Calculated properties

Zn2Cd2SeTe3 [C2] / DFT (r2SCAN) / lowest optical phonon at the zone centre (negative if imaginary) 44.60 cm⁻¹
Mg2Cu3S4Te [R3m], -1.5% strain applied along the [0001] axis / PET-OMat-S (machine-learned potential) / lowest optical phonon at the zone centre (negative if imaginary) 18.94 cm⁻¹